Computed values

Hf₄TaN₅ [I4/m, no. 87]; r2SCAN; B_0 293 GPa
BeCdSn₂P₄ [I4̄, no. 82]; AMSET without the carriers' screening of phonons (r²SCAN's bands fitted to HSE06's, with spin-orbit coupling); electron mobility at 600 K (AMSET) 155 cm2/V·s; thermoelectric power from AMSET for 10¹⁹ electrons/cm³ at 600 K -308 uV/K; second-best-axis μ_n at 600 K computed with AMSET 186 cm2/V·s; 1/τ_POP (electrons, pure crystal, 600 K) 33.3 per ps; relative contribution of polar optical phonons to electron scattering in the pure crystal at 600 K 92 %; σ (AMSET, n_e = 10¹⁹ cm⁻³, T = 600 K) 164 S/cm
Li₅Ni₃Ti₂O₁₀ [P1̄, no. 2]; HSE06; maximum phonon frequency ω_max at Γ (HSE06, no NAC) 708 cm-1; HSE06-calculated scattering efficiency S of the strongest Raman band above 50 cm⁻¹ 3618.1 10⁻⁹ per cm and steradian; HSE06 Raman efficiency summed over all non-longitudinal modes above 50 cm⁻¹ 8300.2 10⁻⁹ per cm and steradian; fraction of the total integrated Raman intensity in the strongest peak (HSE06) 44 %; frequency of the highest-intensity Raman-active mode at the HSE06 level 552 cm-1
MnCoGa [I4mm]; r2SCAN; ρλ product 14.5 10⁻¹⁶ Ω m²; ρ_0λ along the optimal transport axis 14.0 10⁻¹⁶ Ω m²; product of bulk resistivity and mean free path along the least favourable axis 14.7 10⁻¹⁶ Ω m²; spin polarization P of the electric current (P < 0 for minority spin) 100 %
Ca5NbN5 [Pbcm]; r2SCAN; net magnetization 0.00 μB/atom
HfZr₃O₈ [I4̄2m, no. 121]; r2SCAN; average volume per atom 11.2 A^3/atom
Ba₈V₇O₂₂ [R3̄m, no. 166]; HSE06; calculated minimum direct band gap 0.74 eV; calculated SOC-corrected band gap 0.35 eV
CuZn3InS5 [P1]; perturbation theory (r²SCAN); ε_inf specified in the AMSET settings 6.2
CuPt-ordered GaAlAs2 [R3m]; HSE06; maximum phonon frequency ω_max at Γ (HSE06, no NAC) 367 cm-1; HSE06 integrated intensity of the strongest infrared band 472 km/mol per formula unit; summed intensity of all IR-active modes per unit volume with the HSE06 hybrid functional 11.65 km/mol per Å³; fraction of the total IR intensity in the strongest line (HSE06) 44 %; HSE06 frequency of the most intense IR mode 362 cm-1
BeAl₂O₄ [Pnma, no. 62]; Boltzmann equation in r²SCAN; off-diagonal share of the lattice thermal conductivity at 300 K from r2SCAN Boltzmann transport 2.65 %; max/min LTC anisotropy at 300 K (DFT-r2SCAN + BTE) 1.70; κ_lat along the lowest-conductivity axis (T = 300 K, BTE, r²SCAN) 20.23 W/m-K; average frequency-normalised phonon broadening at 300 K at the r2SCAN level 0.6 %; lattice thermal conductivity (κ_xx + κ_yy + κ_zz)/3 at 300 K (r2SCAN, BTE) 28.40 W/m-K; vs experimental value: thermal conductivity 0.23 W/(cm K) (alexandrite, 300 K)
CsTl4Sb2 [R-3m]; r²SCAN+rVV10, from the Fermi surface; average unscreened plasma frequency 3.41 eV
Li₅Ni₃N₃ [P6̄2m, no. 189]; r2SCAN; ΔH_f -0.41 eV/atom